DFT results

hexagonal GaHf2N (space group P6_3/mmc, #194) / PET-OMAD-S (machine-learned potential) / bulk modulus B0: 152 GPa
Zn3CdSSe2Te (space group Cm) / DFT-PBEsol / bulk modulus B0: 59 GPa
rhombohedral NdCsO2 (space group R-3m, #166) / SevenNet-l3i5 (machine-learned potential) / bulk modulus B0: 71 GPa
cubic BaKSb (space group F-43m, #216) / PET-MAD-S 1.6 (machine-learned potential) / bulk modulus B0: 20 GPa
orthorhombic InLiSSe (space group I2_12_12_1, #24) / SevenNet-0 (machine-learned potential) / bulk modulus B0: 31 GPa
monoclinic AuNO2F6 (space group P2/m, #10) / HSE06+D3(BJ) / bulk modulus B0: 15 GPa
tetragonal ScCuSe2 (space group I-42d, #122) / SG4 / bulk modulus B0: 65 GPa
rhombohedral WV4 (space group R-3m, #166) / DFT-PBEsol / bulk modulus B0: 219 GPa